DFT results

| crystal | space group | functional | remark | result |
|---|---|---|---|---|
| Ca3Ag2Zn7 | R-3m | DFT-r2SCAN | metallic, and in good metals electrons carry most of the heat | bulk/shear modulus ratio 2.16; compressional wave velocity 4.22 km/s; S-wave velocity V_S 2.26 km/s; average sound velocity 2.52 km/s; T_Debye 282 K; minimum phonon thermal conductivity 0.68 W/m·K |
| monoclinic CsCeP₄O₁₂ | P2₁ | r2SCAN+U | - | average volume per atom 16.3 Å³/atom |
| orthorhombic K₂HoWO₄(PO₄) | Ibca | DFT-r2SCAN | - | effective mass of electrons 4.50 m_0 |
| cubic CaLaAgAu | F4̄3m | DFT-r2SCAN | - | calculated E_gap with SO coupling 0.00 eV |